Computed values

## TcCs2Br6 (Fm-3m), (110) surface plane, 14.8-Å-thick slab
r2SCAN+SOC results
work function: 5.54 eV

## Au3LaSr (Cmcm)
DFT (PBEsol) results
remark: without LO-TO splitting
highest zone-center phonon: 140 cm⁻¹

## Sn4CuCo2 (R-3m), (10-11) surface plane, 7.0-Å-thick slab
r2SCAN+rVV10 results
work function: 4.48 eV

## Ga2Zn2Au5 (C2/m), (001) surface plane, 10.5-Å-thick slab
HSEsol results
remark: doubtful
density of states within about 0.2 eV of the Fermi level: 0.205 states/eV per atom